DFT results

[HISS] O vacancy near the amorphous HfO2/amorphous Al2O3 interface, 0.9 Å into the amorphous HfO2 from interface 1, total charge +1, reaction: H in the O vacancy → the vacancy + H on a nearby anion (remark: one path at one site in one model; an end point may not be fully relaxed; not checked against measurements): activation energy of the forward reaction = 2.69 eV, Ea,rev = 0.48 eV, ΔE_rxn = 2.21 eV
[HSE06] an O vacancy near the interface of Al2O3 on cation-terminated In0.5Ga0.5As(001), 0.1 Å into the In0.5Ga0.5As from interface 1, the upper cation-terminated (001) face of In0.5Ga0.5As against Al2O3, total charge +2, reaction: H in the O vacancy + H on a nearby anion → the vacancy + H2 (remark: one path at one site in one model; not checked against measurements): activation energy of the forward reaction = 1.51 eV